Computed values

| Formula | Space group | System | Functional | Remark | Result |
|---|---|---|---|---|---|
| SrLaRu2Ge2 | P4mm | neutral Va(Sr), 24-atom cell, from the pure elements | LDA | doubtful: it includes the strain energy of another functional's geometry | formation energy 2.5 eV |
| YAuCuIn | - | (110) film, about 10 Å thick, with Pt for the outermost Au | rev-vdW-DF2 | - | work function φ 3.9 eV |
| SrZnOTe | P63mc | - | HSE06 | - | formation enthalpy -1.7 eV/atom |
| AgTl3Te2 | P21/c | neutral Te(Tl) (8-fold site), 24-atom cell | HSE06 | - | theoretical max. energy gap near E_F 0.833 eV; theoretical highest occupied to lowest unoccupied eigenvalue gap 0.000 eV |